First-principles data

* vacant O site with nitrogen introduced, located close to where amorphous Al2O3 meets the (001) face of bixbyite In2O3, 1.2 Å deep in a-Al2O3, measured from interface 1: r2SCAN (remark: one site in one model; a metastable level in HSE06; the same calculation in HSE06 missed its lab check) transition level above valence band of bixbyite In2O3 (+2/+1) 1.28 eV, transition level above valence band of bixbyite In2O3 (+1/0) 1.07 eV